Computed values

| formula | symmetry | theory | remark | result |
|---|---|---|---|---|
| ordered Hg0.2Zn0.8S | R3m | PET-OMat-S (machine-learned potential) | - | polycrystalline shear modulus in the Voigt-Reuss-Hill approximation 29.02 GPa; modulus of elasticity (Hill average) 75.67 GPa; Poisson's ratio from the Hill-averaged bulk and shear moduli 0.304; polycrystalline longitudinal sound velocity 4.619 km/s; v_t (polycrystal) 2.453 km/s; Debye temperature from elastic wave velocities 293.8 K |
| Sn2Si4C3Ge3 | Cm | PET-OMat-S (machine-learned potential) | - | polycrystalline shear modulus in the Voigt-Reuss-Hill approximation 51.56 GPa; modulus of elasticity (Hill average) 131.0 GPa; Poisson's ratio from the Hill-averaged bulk and shear moduli 0.270; Vickers hardness predicted by an empirical model 7.785 GPa; polycrystalline longitudinal sound velocity 5.842 km/s; v_t (polycrystal) 3.279 km/s |
| SbAsNb2O8 | P1 | PET-OMat-S (machine-learned potential) | - | polycrystalline shear modulus in the Voigt-Reuss-Hill approximation 40.24 GPa; modulus of elasticity (Hill average) 99.09 GPa; Poisson's ratio from the Hill-averaged bulk and shear moduli 0.231; polycrystalline longitudinal sound velocity 4.754 km/s; v_t (polycrystal) 2.810 km/s; Debye temperature from elastic wave velocities 385.8 K |
| PtNi3SiGe3 | Pm | SevenNet-0 (machine-learned potential) | - | polycrystalline shear modulus in the Voigt-Reuss-Hill approximation 31.04 GPa; modulus of elasticity (Hill average) 86.65 GPa |
| SrHgF3 | R3c | PET-MAD-S 1.6 (machine-learned potential) | - | polycrystalline shear modulus in the Voigt-Reuss-Hill approximation 10.96 GPa; modulus of elasticity (Hill average) 30.53 GPa; single-crystal elastic constant C11 80.91 GPa; single-crystal elastic constant C12 59.04 GPa; single-crystal elastic constant C13 43.05 GPa; single-crystal elastic constant C33 40.64 GPa |
| ordered SrZn2.5Cd2.5 | P-6m2 | PET-OMat-S (machine-learned potential) | - | polycrystalline shear modulus in the Voigt-Reuss-Hill approximation 15.36 GPa; modulus of elasticity (Hill average) 41.15 GPa; single-crystal elastic constant C11 55.31 GPa; single-crystal elastic constant C12 32.02 GPa; single-crystal elastic constant C13 35.08 GPa; single-crystal elastic constant C33 73.46 GPa |
| InGe | F-43m | MACE-MPA-0 (machine-learned potential) | - | polycrystalline shear modulus in the Voigt-Reuss-Hill approximation 12.82 GPa; modulus of elasticity (Hill average) 33.87 GPa; single-crystal elastic constant C11 39.58 GPa; single-crystal elastic constant C12 27.43 GPa; single-crystal elastic constant C44 21.04 GPa |
| rock salt GeSe | Fm-3m | CHGNet 0.3.0 (machine-learned potential) | - | polycrystalline shear modulus in the Voigt-Reuss-Hill approximation 14.69 GPa; modulus of elasticity (Hill average) 39.61 GPa; single-crystal elastic constant C11 118.7 GPa; single-crystal elastic constant C12 5.97 GPa; single-crystal elastic constant C44 3.10 GPa; Poisson's ratio from the Hill-averaged bulk and shear moduli 0.348 |
| Pb2GaSbO6 | P4/mmm | PET-MAD-S 1.6 (machine-learned potential) | - | polycrystalline shear modulus in the Voigt-Reuss-Hill approximation 92.25 GPa; modulus of elasticity (Hill average) 233.6 GPa; single-crystal elastic constant C11 313.5 GPa; single-crystal elastic constant C12 104.8 GPa; single-crystal elastic constant C13 104.2 GPa; single-crystal elastic constant C33 253.0 GPa |
| HfSnS4 | P-3m1 | PBE+D3(BJ) | - | polycrystalline shear modulus in the Voigt-Reuss-Hill approximation 25.13 GPa; modulus of elasticity (Hill average) 61.56 GPa; single-crystal elastic constant C11 135.9 GPa; single-crystal elastic constant C12 29.66 GPa; single-crystal elastic constant C13 10.00 GPa |
| VTaSi2 | Pmm2 | MACE-MPA-0 (machine-learned potential) | doubtful: it relaxed to a cell whose proportions differ from the given one's by over 8% | polycrystalline shear modulus in the Voigt-Reuss-Hill approximation 67.28 GPa; modulus of elasticity (Hill average) 178.3 GPa; Poisson's ratio from the Hill-averaged bulk and shear moduli 0.325; polycrystalline longitudinal sound velocity 5.639 km/s; v_t (polycrystal) 2.871 km/s; Debye temperature from elastic wave velocities 391.4 K |
| Zn3SeTe2 | P3m1 | DFT-PBE | - | polycrystalline shear modulus in the Voigt-Reuss-Hill approximation 23.63 GPa; modulus of elasticity (Hill average) 60.75 GPa; single-crystal elastic constant C11 83.28 GPa; single-crystal elastic constant C12 30.88 GPa; single-crystal elastic constant C13 26.50 GPa |